| Compound | Case | Theory | Remark | Surface stress along the cell's 7.13 Å edge (positive if tensile) [N/m] | Surface stress perpendicular to the cell's 7.13 Å edge (positive if tensile) [N/m] | Magnitude of the shear surface stress along the cell's 7.13 Å edge [N/m] |
|---|---|---|---|---|---|---|
| freestanding (101)-oriented tetragonal HfO2 (P42/nmc) thin film with a thickness of 8 cation layers | indices based on a 3.6 × 3.6 × 5.2 Å unit cell, bare surfaces | r2SCAN+rVV10 | not checked against measurements | 5.99 | 5.14 | 0.03 |